Simulation summary

* ordered Sn0.25Si0.75C (space group P-43m), +1% strain along the [111] axis, no transverse cell relaxation: GFN1-xTB (tight binding) (remark: without LO-TO splitting) highest phonon wavenumber at q = 0 (without LO–TO splitting) 717 cm-1
* HgBr2 (space group P42/nmc), -2% biaxial strain in the (001) plane: PET-MAD-S 1.6+D3(BJ) (machine-learned potential) (remark: without LO-TO splitting) highest phonon wavenumber at q = 0 (without LO–TO splitting) 168 cm-1
* AgAlGe (space group F-43m): MACE-MPA-0 (machine-learned potential) (remark: without LO-TO splitting) highest phonon wavenumber at q = 0 (without LO–TO splitting) 221 cm-1
* ordered W0.5Mo0.5Se2 (space group P-6m2), (0001) biaxial strain, ε∥ = +2.4%, ε⊥ = 0: PET-OMAD-S+D3(BJ) (machine-learned potential) (remark: without LO-TO splitting) highest phonon wavenumber at q = 0 (without LO–TO splitting) 346 cm-1